Formula, Case, Method, Remark, Minimum F–Rh bond distance to the substrate [Å], Maximum F–Rh bond distance to the substrate [Å], Height relative to the topmost heavy atom of the surface before adsorption [Å]
bare Rh(111), "F atom (bonded to 3 Rh of the surface; one of 2 alike) of reacted ClF3 (split into Cl (on Rh) and 3 × F (on Rh)), coverage 1.01 per nm²", r²SCAN+rVV10, other products may be lower, 2.17, 2.29, 1.6